DFT results

Zr3Ru4Ga in P4/mmm, neutral Ga vacancy, 32-atom cell, from the pure elements | DFT (r2SCAN) | defect formation energy: 3.36 eV
Hg6SeTe5 in P2, neutral Te vacancy (site 1 of 3), 24-atom cell, from the pure elements | MACE-MPA-0+D3(BJ) (machine-learned potential) | defect formation energy: 1.05 eV
ordered In0.25Ga0.75P0.5As0.5 in Pmm2, no. 25, neutral missing As atom (v_As) (next to 4 Ga), 32-atom cell, from the pure elements | hybrid DFT (HSE06) (remark: doubtful: it includes the strain energy of another functional's geometry) | defect formation energy: 3.81 eV
TiNbZn4 in F-43m, no. 216, neutral missing Zn atom (v_Zn), 24-atom cell, from the pure elements | DFT-PBEsol | defect formation energy: 1.82 eV
Sc2Zn2Sn in P4/mbm, neutral Sn vacancy, 30-atom cell, from the pure elements | DFT (LDA) (remark: doubtful: it includes the strain energy of another functional's geometry) | defect formation energy: 2.80 eV
Pd5In6 in C2/m, no. 12, neutral missing In atom (v_In) (13-fold site), 33-atom cell, Pd-rich | DFT (r2SCAN) | defect formation energy: 0.34 eV
ordered In0.75Ga0.25Se in P1, no. 1, neutral In antisite on the Ga site (In_Ga) (site 1 of 2), 32-atom cell, from the pure elements | rVV10 | defect formation energy: 0.07 eV
CaCo2SiGe in I4mm, no. 107, neutral missing Ge atom (v_Ge), 25-atom cell, from the pure elements | hybrid DFT (HSE06) (remark: doubtful: it includes the strain energy of another functional's geometry) | defect formation energy: 3.74 eV
Mg3NbCo8 in P3m1, no. 156, neutral missing Mg atom (v_Mg) (next to 12 Co and 4 Mg), 36-atom cell, from the pure elements | r²SCAN+rVV10 (remark: doubtful: it includes the strain energy of another functional's geometry) | defect formation energy: 2.33 eV
KNiRhCl6 in P312, no. 149, neutral interstitial Kr (Kr_i), 27-atom cell, from the pure elements | DFT (r2SCAN) | defect formation energy: 1.20 eV
ordered Co2Si0.5Ge0.5 in Pmc2_1, no. 26, neutral Ge antisite on the Co site (Ge_Co) (next to 8 Co, 2 Ge and 3 Si), 24-atom cell, from the pure elements | MACE-MPA-0 (machine-learned potential) | defect formation energy: 1.41 eV
SrGeV2O8 in P-3, no. 147, neutral missing O atom (Va_O) (1-fold site), 36-atom cell, from the pure elements | hybrid DFT (HSE06) (remark: doubtful: it includes the strain energy of another functional's geometry) | defect formation energy: 3.93 eV
Ta3As in P1, no. 1, neutral interstitial C (C_i), 32-atom cell, As-rich | r²SCAN+rVV10 (remark: doubtful: it includes the strain energy of another functional's geometry) | defect formation energy: 0.59 eV
La2Ag4ZnAl3 in C222, no. 21, neutral La interstitial (La_i), 30-atom cell, from the pure elements | optB88-vdW (remark: doubtful: it includes the strain energy of another functional's geometry) | defect formation energy: 3.77 eV
SrCaNiZn in R3m, no. 160, neutral Zn antisite on the Ni site (Zn_Ni), 28-atom cell, from the pure elements | DFT (r2SCAN) | defect formation energy: -0.04 eV
Ag3Zn3Al2 in C2/m, no. 12, neutral Al antisite on the Ag site (Al_Ag) (14-fold site), 32-atom cell, from the pure elements | DFT (r2SCAN) | defect formation energy: 0.39 eV